[r2SCAN+rVV10 shifted to the HSE06 gap] C₄H₉NO₃ (space group #19): onset of direct absorption at 1 per μm = 6.99 eV, calculated onset above band gap = 0.04 eV, onset of direct absorption at 10 per μm = 7.63 eV, direct absorption at 589 nm = 0.00 per μm, efficiency of an ideal solar cell 0.5 μm thick by direct absorption = 0.0 %
[r2SCAN shifted to the HSE06 gap] LiB2AsO6 (space group R-3): onset of direct absorption at 1 per μm = 5.94 eV, calculated onset above band gap = 0.22 eV, onset of direct absorption at 10 per μm = 6.81 eV, direct absorption at 589 nm = 0.00 per μm, efficiency of an ideal solar cell 0.5 μm thick by direct absorption = 0.0 %
[r2SCAN shifted to the HSE06 gap] K₃Na₂TiF₉ (space group #164): onset of direct absorption at 1 per μm = 5.27 eV, calculated onset above band gap = 0.64 eV, onset of direct absorption at 10 per μm = 7.65 eV, direct absorption at 589 nm = 0.00 per μm, efficiency of an ideal solar cell 0.5 μm thick by direct absorption = 0.0 %
[r2SCAN+U shifted to the HSE06 gap] VP3O9 (space group P212121): onset of direct absorption at 1 per μm = 3.54 eV, calculated onset above band gap = 0.13 eV, onset of direct absorption at 10 per μm = 5.61 eV, direct absorption at 589 nm = 0.00 per μm, efficiency of an ideal solar cell 0.5 μm thick by direct absorption = 0.9 %
[r2SCAN+U+rVV10 shifted to the HSE06 gap] RbTlFeCl₄ (space group #2): onset of direct absorption at 1 per μm = 3.87 eV, calculated onset above band gap = 0.23 eV, onset of direct absorption at 10 per μm = 5.58 eV, direct absorption at 589 nm = 0.00 per μm, efficiency of an ideal solar cell 0.5 μm thick by direct absorption = 0.2 %
[r2SCAN+rVV10 shifted to the HSE06 gap] TiCl4·5H2O (space group C2/c): onset of direct absorption at 1 per μm = 3.90 eV, calculated onset above band gap = 0.09 eV, onset of direct absorption at 10 per μm = 4.02 eV, direct absorption at 589 nm = 0.00 per μm, efficiency of an ideal solar cell 0.5 μm thick by direct absorption = 0.1 %
[r2SCAN+rVV10 shifted to the HSE06 gap] Cs₂Tl₃Cl₅ (space group #12): onset of direct absorption at 1 per μm = 3.77 eV, calculated onset above band gap = 0.04 eV, onset of direct absorption at 10 per μm = 4.64 eV, direct absorption at 589 nm = 0.00 per μm, efficiency of an ideal solar cell 0.5 μm thick by direct absorption = 0.3 %
[r2SCAN shifted to the HSE06 gap + spin-orbit coupling] BiInO3 (space group Pna21): onset of direct absorption at 1 per μm = 3.86 eV, calculated onset above band gap = 0.09 eV, onset of direct absorption at 10 per μm = 3.94 eV, direct absorption at 589 nm = 0.00 per μm, efficiency of an ideal solar cell 0.5 μm thick by direct absorption = 0.1 %
[r2SCAN shifted to the HSE06 gap] Ba₄La₂RuSbO₁₂ (space group #12): onset of direct absorption at 1 per μm = 3.11 eV, calculated onset above band gap = 0.26 eV, onset of direct absorption at 10 per μm = 3.16 eV, direct absorption at 589 nm = 0.00 per μm, efficiency of an ideal solar cell 0.5 μm thick by direct absorption = 2.5 %
[r2SCAN+rVV10 shifted to the HSE06 gap] C5H7NO5S (space group P21/c): onset of direct absorption at 1 per μm = 6.21 eV, calculated onset above band gap = 0.10 eV, onset of direct absorption at 10 per μm = 6.84 eV, direct absorption at 589 nm = 0.00 per μm, efficiency of an ideal solar cell 0.5 μm thick by direct absorption = 0.0 %
[r2SCAN+rVV10 shifted to the HSE06 gap] Rb₂TeBr₂Cl₄ (space group #87): onset of direct absorption at 1 per μm = 3.25 eV, calculated onset above band gap = 0.40 eV, onset of direct absorption at 10 per μm = 3.31 eV, direct absorption at 589 nm = 0.00 per μm, efficiency of an ideal solar cell 0.5 μm thick by direct absorption = 2.2 %
[r2SCAN shifted to the HSE06 gap] K2Zn(SeO4)2·6H2O (space group P21/c): onset of direct absorption at 1 per μm = 6.92 eV, calculated onset above band gap = 0.87 eV, onset of direct absorption at 10 per μm = 7.39 eV, direct absorption at 589 nm = 0.00 per μm, efficiency of an ideal solar cell 0.5 μm thick by direct absorption = 0.0 %